Simulation summary

| Compound | Case | Functional | Remark | Quadrupole coupling C_Q of ¹⁷O [MHz] |
|---|---|---|---|---|
| InGaZnO4 (amorphous) | O atom (bonded to 1 In, 1 Ga and 1 Zn at 1.80 to 2.02 Å), defect-free, melt-quenched sample 3 | HSE06 on r2SCAN geometries | such values missed their lab check; a learned potential made the glass | 5.44 |